Task: estimate the HSE06 + Boltzmann transport with a constant mean free path result for YCo2Si2 [I4/mmm] (r2SCAN structure) (remark: not checked against measurements).
Answer: transverse orbital magnetoresistance Δρ/ρ (averaged over three axes, with field times mean free path at 100 T nm) 0.26 %, transverse orbital magnetoresistance Δρ/ρ (averaged over three axes, with field times mean free path at 1000 T nm) 10 %, longitudinal orbital magnetoresistance Δρ/ρ (averaged over three axes, with field times mean free path at 100 T nm) 0.14 % and longitudinal orbital magnetoresistance Δρ/ρ (averaged over three axes, with field times mean free path at 1000 T nm) 9.0 %

Q: What does r²SCAN + Boltzmann transport with a constant mean free path give for hexagonal Sc5Pt9Si7 [P-6, no. 174] (r2SCAN structure) (remark: not checked against measurements)?
A: The transverse orbital magnetoresistance Δρ/ρ (averaged over three axes, with field times mean free path at 100 T nm) is 1.2 %, the transverse orbital magnetoresistance Δρ/ρ (averaged over three axes, with field times mean free path at 1000 T nm) is 52 %, the longitudinal orbital magnetoresistance Δρ/ρ (averaged over three axes, with field times mean free path at 100 T nm) is 0.62 % and the longitudinal orbital magnetoresistance Δρ/ρ (averaged over three axes, with field times mean free path at 1000 T nm) is 24 %.

Task: estimate the r²SCAN + Boltzmann transport with a constant mean free path result for hexagonal Zr5Sb3Se [P63/mcm, no. 193] (r2SCAN structure) (remark: not checked against measurements).
Answer: transverse orbital magnetoresistance Δρ/ρ (averaged over three axes, with field times mean free path at 100 T nm) 4.9 %, transverse orbital magnetoresistance Δρ/ρ (averaged over three axes, with field times mean free path at 1000 T nm) 90 %, longitudinal orbital magnetoresistance Δρ/ρ (averaged over three axes, with field times mean free path at 100 T nm) 2.6 % and longitudinal orbital magnetoresistance Δρ/ρ (averaged over three axes, with field times mean free path at 1000 T nm) 33 %

Q: What does r²SCAN + Boltzmann transport with a constant mean free path give for orthorhombic Sr2PbGe2 [Cmmm, no. 65] (r2SCAN structure, axes a < c < b) (remark: not checked against measurements)?
A: The transverse orbital magnetoresistance Δρ/ρ (averaged over three axes, with field times mean free path at 100 T nm) is 1.9 %, the transverse orbital magnetoresistance Δρ/ρ (averaged over three axes, with field times mean free path at 1000 T nm) is 46 %, the longitudinal orbital magnetoresistance Δρ/ρ (averaged over three axes, with field times mean free path at 100 T nm) is 0.36 % and the longitudinal orbital magnetoresistance Δρ/ρ (averaged over three axes, with field times mean free path at 1000 T nm) is 6.7 %.

Task: estimate the HSE06 + Boltzmann transport with a constant mean free path result for hexagonal LaRh3Ga2 [P6/mmm, no. 191] (r2SCAN structure) (remark: not checked against measurements).
Answer: transverse orbital magnetoresistance Δρ/ρ (averaged over three axes, with field times mean free path at 100 T nm) 1.2 %, transverse orbital magnetoresistance Δρ/ρ (averaged over three axes, with field times mean free path at 1000 T nm) 28 %, longitudinal orbital magnetoresistance Δρ/ρ (averaged over three axes, with field times mean free path at 100 T nm) 0.64 % and longitudinal orbital magnetoresistance Δρ/ρ (averaged over three axes, with field times mean free path at 1000 T nm) 10 %

Q: What does r²SCAN + Boltzmann transport with a constant mean free path give for TlCu4Se3 [P4/mmm] (r2SCAN structure) (remark: not checked against measurements)?
A: The transverse orbital magnetoresistance Δρ/ρ (averaged over three axes, with field times mean free path at 100 T nm) is 1.4 %, the transverse orbital magnetoresistance Δρ/ρ (averaged over three axes, with field times mean free path at 1000 T nm) is 58 %, the longitudinal orbital magnetoresistance Δρ/ρ (averaged over three axes, with field times mean free path at 100 T nm) is 0.79 % and the longitudinal orbital magnetoresistance Δρ/ρ (averaged over three axes, with field times mean free path at 1000 T nm) is 28 %.

Task: estimate the PBEsol + Boltzmann transport with a constant mean free path result for PtCu3 [Pm-3m] (r2SCAN structure) (remark: not checked against measurements).
Answer: transverse orbital magnetoresistance Δρ/ρ (averaged over three axes, with field times mean free path at 100 T nm) 0.87 %, transverse orbital magnetoresistance Δρ/ρ (averaged over three axes, with field times mean free path at 1000 T nm) 18 %, longitudinal orbital magnetoresistance Δρ/ρ (averaged over three axes, with field times mean free path at 100 T nm) 0.14 % and longitudinal orbital magnetoresistance Δρ/ρ (averaged over three axes, with field times mean free path at 1000 T nm) 2.5 %

Q: What does PBEsol + Boltzmann transport with a constant mean free path give for orthorhombic ZrGa2 [Cmmm, no. 65] (r2SCAN structure, axes a < c < b) (remark: not checked against measurements)?
A: The transverse orbital magnetoresistance Δρ/ρ (averaged over three axes, with field times mean free path at 100 T nm) is 2.4 %, the transverse orbital magnetoresistance Δρ/ρ (averaged over three axes, with field times mean free path at 1000 T nm) is 54 %, the longitudinal orbital magnetoresistance Δρ/ρ (averaged over three axes, with field times mean free path at 100 T nm) is 1.1 % and the longitudinal orbital magnetoresistance Δρ/ρ (averaged over three axes, with field times mean free path at 1000 T nm) is 18 %.